Calculated properties

## LiEuBi (Pnma, no. 62)
r2SCAN+rVV10 results
relative change in magnetic moment per unit volumetric strain, (dM/M)/(dV/V): -0.01
B: 34.6 GPa

## TiNi2In5 (I4/mmm, no. 139)
r²SCAN results
relative change in magnetic moment per unit volumetric strain, (dM/M)/(dV/V): 22.0
B: 93.1 GPa

## Nb3Mn2Co7 (R-3m, no. 166)
r²SCAN results
relative change in magnetic moment per unit volumetric strain, (dM/M)/(dV/V): 1.72
B: 154 GPa

## CeCuGe2 (Cmcm)
r²SCAN results
relative change in magnetic moment per unit volumetric strain, (dM/M)/(dV/V): 0.49
B: 86.0 GPa

## V5Fe4P4 (I4/m)
r²SCAN results
relative change in magnetic moment per unit volumetric strain, (dM/M)/(dV/V): 1.53
B: 190 GPa

## CeRu2Si2 (I4/mmm)
r²SCAN results
relative change in magnetic moment per unit volumetric strain, (dM/M)/(dV/V): 0.95
B: 135 GPa

## HfTiMnIn (P4mm, no. 99)
r²SCAN results
relative change in magnetic moment per unit volumetric strain, (dM/M)/(dV/V): 2.14
B: 92.7 GPa

## YCoIr (Imma)
r²SCAN results
relative change in magnetic moment per unit volumetric strain, (dM/M)/(dV/V): 1.22
B: 156 GPa

## Ba5AuP (P21/m)
r2SCAN+rVV10 results
relative change in magnetic moment per unit volumetric strain, (dM/M)/(dV/V): -0.35
B: 13.2 GPa

## Y7C2Bi3 (Cmmm, no. 65)
r2SCAN+rVV10 results
relative change in magnetic moment per unit volumetric strain, (dM/M)/(dV/V): 3.14
B: 66.1 GPa

## Fe2Ni7 (P-62m)
r²SCAN results
relative change in magnetic moment per unit volumetric strain, (dM/M)/(dV/V): 0.63
B: 206 GPa

## TaFeB2 (Pnma, no. 62)
r²SCAN results
relative change in magnetic moment per unit volumetric strain, (dM/M)/(dV/V): 1.67
B: 272 GPa

## Y2MgFeC (P4/mmm, no. 123)
r²SCAN results
relative change in magnetic moment per unit volumetric strain, (dM/M)/(dV/V): 1.32
B: 80.5 GPa

## Sc8RhSn2 (Immm)
r²SCAN results
relative change in magnetic moment per unit volumetric strain, (dM/M)/(dV/V): 0.55
B: 73.0 GPa

## Co3Ga2Ge (Cmmm, no. 65)
r²SCAN results
relative change in magnetic moment per unit volumetric strain, (dM/M)/(dV/V): 1.36
B: 186 GPa

## Ti4Ni2Ga5 (P2/m, no. 10)
r²SCAN results
relative change in magnetic moment per unit volumetric strain, (dM/M)/(dV/V): 0.51
B: 128 GPa

## Y6C3S2 (C2/m, no. 12)
r²SCAN results
relative change in magnetic moment per unit volumetric strain, (dM/M)/(dV/V): 0.08
B: 91.5 GPa

## Co4CuGa11 (P2/m, no. 10)
r²SCAN results
relative change in magnetic moment per unit volumetric strain, (dM/M)/(dV/V): 5.05
B: 111 GPa

## Fe2NiIr5 (I4/mmm, no. 139)
r²SCAN results
relative change in magnetic moment per unit volumetric strain, (dM/M)/(dV/V): 0.71
B: 289 GPa

## V2CoNi (P4/mmm, no. 123)
r²SCAN results
relative change in magnetic moment per unit volumetric strain, (dM/M)/(dV/V): 3.85
B: 211 GPa

## Nb2VGe6 (C222)
r²SCAN results
relative change in magnetic moment per unit volumetric strain, (dM/M)/(dV/V): 6.78
B: 142 GPa

## BaNd2Mn2O7 (I4/mmm, no. 139)
r2SCAN+U results
remark: 4f moments left out
relative change in magnetic moment per unit volumetric strain, (dM/M)/(dV/V): 0.30
B: 158 GPa

## La8CoCu2 (C2/m, no. 12)
r²SCAN results
relative change in magnetic moment per unit volumetric strain, (dM/M)/(dV/V): 2.49
B: 33.3 GPa

## NiVO4 (Cmcm, no. 63)
r2SCAN+U results
relative change in magnetic moment per unit volumetric strain, (dM/M)/(dV/V): 1.21
B: 89.1 GPa

## TiNb2V (P4/mmm, no. 123)
r²SCAN results
relative change in magnetic moment per unit volumetric strain, (dM/M)/(dV/V): 3.06
B: 135 GPa

## CaRu3O12 (R3c)
r²SCAN results
relative change in magnetic moment per unit volumetric strain, (dM/M)/(dV/V): 0.06
B: 6.5 GPa

## BaCo4As12 (Im-3, no. 204)
r²SCAN results
relative change in magnetic moment per unit volumetric strain, (dM/M)/(dV/V): 1.84
B: 111 GPa

## ScZrFe2Si2C (Cm, no. 8)
r²SCAN results
relative change in magnetic moment per unit volumetric strain, (dM/M)/(dV/V): 19.7
B: 122 GPa

## MnAlB (C2/m)
r²SCAN results
relative change in magnetic moment per unit volumetric strain, (dM/M)/(dV/V): 10.5
B: 140 GPa

## Nb2Co7 (Fmmm, no. 69)
r²SCAN results
relative change in magnetic moment per unit volumetric strain, (dM/M)/(dV/V): 1.32
B: 198 GPa

## Hf2ZrPd3 (Cmmm, no. 65)
r²SCAN results
relative change in magnetic moment per unit volumetric strain, (dM/M)/(dV/V): 3.24
B: 147 GPa

## ZrTi2Pd4Sb4 (Pm, no. 6)
r²SCAN results
relative change in magnetic moment per unit volumetric strain, (dM/M)/(dV/V): 4.72
B: 109 GPa